Calculations on BP (F-43m) with Mg on 1.56% of the B sites (6.7×10²⁰ cm⁻³) (periodic array of neutral dopants, at the undoped r2SCAN lattice, no spin-orbit coupling) with LAK on r2SCAN geometries (remark: not checked against measurements; its carriers are neither clearly free nor bound; the valence band edge is ill-defined) yield a calculated centre of gravity of the impurity band in the band gap above the top of the valence band of 0.09 eV, a calculated E$_{min}$ − E$_{VBM}$ for the impurity band in the gap of -0.06 eV, a calculated high-energy edge of the impurity band in the forbidden gap, measured from the top of the valence band of 0.29 eV, an in-gap impurity band filling of 76 %, a projection of the in-gap impurity band onto the Mg atom of 4 % and a contribution from the neighbours of Mg to the impurity band in the band gap of 30 %.